Computed values

formula & space group & case & theory & result \\
\hline
wurtzite AlN & - & Sc–Ge defect pair (Sc$_{Al}$–Ge$_{Al}$), charge +1, atom: Sc with 4 N at 2.03 to 2.08 Å, part of the defect & r2SCAN & net Bader charge on Sc in the ground state 1.86 e \\
TaSi2 & P6222 & Sc on Ta's site & r2SCAN & net Bader charge of scandium 1.37 e; μ(Sc) 0 μ_B; relaxation volume 4.1 Å^3; minimum Sc-Si distance 2.62 Å; minimum Sc-Ta distance 3.24 Å \\
ZnS & F-43m & Sc on Zn's site at the intrinsic stacking fault on (111), charge +1 & r2SCAN & Bader charge of Sc at the site nearest the fault plane 1.85 e; d$_{NN}$(Sc), site closest to fault plane 2.441 Å; Bader charge on Sc in the bulk-like region far from the fault 1.85 e; d$_{NN}$(Sc) far from the fault 2.44 Å \\
ZrB2 & P6/mmm & Sc migration by the vacancy mechanism, on Zr's site, paired with a vacancy of Zr & r2SCAN & Bader charge on Sc in the most stable configuration 1.57 e; Sc magnetic moment in the lowest-energy configuration 0 μ_B; relaxation volume Ω$_{rel}$ of the lowest-energy state -4.4 Å^3; shortest Sc–B interatomic distance in the most stable configuration 2.53 Å; shortest Sc–Zr interatomic distance in the most stable configuration 3.16 Å \\
Ta$_2$N & P$\bar{3}$1m, #162 & Sc diffusion by exchange with a vacancy, on the Ta sublattice, in a pair with one Ta vacancy & r2SCAN & Bader charge on Sc in the most stable configuration 1.50 e; Sc magnetic moment in the lowest-energy configuration 0 μ_B; relaxation volume Ω$_{rel}$ of the lowest-energy state -2.6 Å^3; shortest Sc–N interatomic distance in the most stable configuration 2.19 Å \\
Ta$_4$N$_5$ & I4/m, #87 & Sc interstitial migration & r2SCAN & Bader charge on Sc at the saddle point 1.80 e; μ(Sc) at the transition state 0 μ_B; transition-state relaxation volume 18.1 Å^3; shortest Sc-N interatomic distance at the saddle point 2.06 Å \\